Within EV93, BaSr2InO (space group P4/mmm, No. 123) is found to have an average DOS within approximately ±0.4 eV of the Fermi level of 0.664 states/eV per atom. Within vdW-DF-cx, P substituting for S (next to 1 Mo and 2 W) in SnW2MoS8 (space group Pmm2) (1 in 16) is found to have an average DOS within approximately ±0.4 eV of the Fermi level of 0.306 states/eV per atom. A Bi_Te[0] center in La3Bi2Te (space group Immm, No. 71) (30-atom cell) was studied in HSE06, where its average DOS within approximately ±0.4 eV of the Fermi level equals 0.308 states/eV per atom. Within HSE06, a Ta_Zr center (3-fold site) in Zr3AlC2 MAX phase (1 in 24) is found to have an average DOS within approximately ±0.4 eV of the Fermi level of 0.214 states/eV per atom. A P_O center in Ca6Mg2O (space group Fm-3m, No. 225) (1 in 4) was studied in GGA-PBEsol, where its average DOS within approximately ±0.4 eV of the Fermi level equals 0.849 states/eV per atom. Within r²SCAN, an O_i[0] center in VZn2Ga (space group P4/mmm, No. 123) (32-atom cell) is found to have an average DOS within approximately ±0.4 eV of the Fermi level of 0.337 states/eV per atom, a spin polarisation in the vicinity of the Fermi level of 2.38 %, a total spin moment per cell of 2.433 μB and a maximum local spin moment of 1.425 μB. An As_Ga center in MnGaGe (space group P4/nmm, No. 129) (1 in 8) was studied in LDA, where its average DOS within approximately ±0.4 eV of the Fermi level equals 0.679 states/eV per atom, its spin polarisation in the vicinity of the Fermi level equals -41.48 %, its total spin moment per cell equals 9.983 μB and its maximum local spin moment equals 1.451 μB. A Mn_Co center (next to 2 Co, 4 Cr and 6 Hf) in HfCrCo (space group Amm2, No. 38) (1 in 12) was studied in LDA, where its average DOS within approximately ±0.4 eV of the Fermi level equals 1.134 states/eV per atom.